Formula  System  Method  Remark  Bond strength (BDE, 0 K) [eV]
gas-phase diatomic NBr dissociating to N + Br  -  PBE0-D3(BJ)//ωB97X-D3(BJ)  not checked against measurements  2.37
SiF3(OSiH3)(g) dissociating to SiF3(g) and SiH3O(g)  -  r2SCAN-D4//ωB97X-D3(BJ)  not checked against measurements  5.86
gas-phase dissociation InH2Me → InH2 + CH3  -  B2GP-PLYP-D3(BJ)//ωB97X-D3(BJ)  not checked against measurements  2.68
dissociation of SiBr3I into SiBr2I and Br in the gas phase  -  B2GP-PLYP-D3(BJ)//ωB97X-D3(BJ)  not checked against measurements  3.65
dissociation of FeH2 into FeH and H in the gas phase  -  CCSD(T)//ωB97X-D3(BJ)  not checked against measurements; spin-contaminated  3.00
gas-phase dissociation Sn(OH)(dmamp) → Sn(dmamp) + OH  dmamp: 1-dimethylamino-2-methyl-2-propoxo  B2GP-PLYP-D3(BJ)//ωB97X-D3(BJ)  not checked against measurements  4.17
vapor-phase Sb(NH2) splitting into one antimony atom and NH2  -  B2GP-PLYP-D3(BJ)//ωB97X-D3(BJ)  not checked against measurements; a ground state's spin is unsure  2.32
the gas-phase dissociation GaH(NMe3) → Ga(NMe3) + H  -  ωB97M-V//ωB97X-D3(BJ)  not checked against measurements  2.93
gas-phase dissociation Ru(allyl)I(CO)3 → RuI(CO)3 + allyl  -  PBE0-D3(BJ)//ωB97X-D3(BJ)  not checked against measurements  2.45
gas-phase dissociation TaO(OMe)2 → Ta(OMe)2 + O  -  B2GP-PLYP-D3(BJ)//ωB97X-D3(BJ)  not checked against measurements; a ground state's spin is unsure  7.79
dissociation of ClF2 into ClF and F in the gas phase  -  r2SCAN-D4//ωB97X-D3(BJ)  not checked against measurements  1.30
dissociation of HC3N into NCCC and H in the gas phase  parent molecule: cyanoacetylene  r2SCAN-D4//ωB97X-D3(BJ)  not checked against measurements  5.65